Simulation summary

Compound & Symmetry & System & Functional & Remark & Result \\
\hline
HgZnSSe & P3m1 & (11-20) surface, 6.0 Å thick layer & HSE06 & - & EA 3.79 eV \\
SnSSe & - & As substituting for Se in a sheet, 8.33% As doping & HSE06 & doubtful: the k-mesh, or the interpolation on it, may be too coarse & theoretical largest energy gap near the Fermi level 0.846 eV; theoretical HOMO-LUMO gap 0.341 eV \\
YScTa$_{2}$Ga$_{4}$As$_{4}$ & C222 & - & r²SCAN+rVV10 & doubtful: it includes the strain energy of another functional's geometry & heat of formation -0.42 eV atom⁻¹ \\
TiNbSi4 & F222 & - & PET-OMat-S (machine-learned potential) & without LO-TO splitting & highest phonon wavenumber at q = 0 (without LO–TO splitting) 415 cm-1 \\
InSb-IV & Cmcm & neutral In vacancy (site 1 of 2), 24-atom cell, In-rich & BLYP & doubtful: it includes the strain energy of another functional's geometry & defect formation enthalpy ΔH$_{f}$ -0.04 eV \\
Pb$_{3}$Bi$_{2}$Sb$_{4}$Te$_{12}$ & - & atomically thin sheet & r2SCAN & doubtful & m$_{h}$* (harmonic average over directions) 0.395 m0 \\
Ti$_{2}$NbVO$_{8}$ & P1 & Zr substituting for Ti (site 2 of 2), 1 of 6 replaced & LDA & doubtful: the moment doesn't fit the electron count, so bands are partly filled on this k-mesh & net spin magnetisation per cell 5.77 μB; highest spin magnetic moment among all atomic sites 1.115 μB \\
InGaAsSb & Pmm2 & (100) surface, 19.7 Å film & HSEsol & - & theoretical minimum direct band gap 0.726 eV \\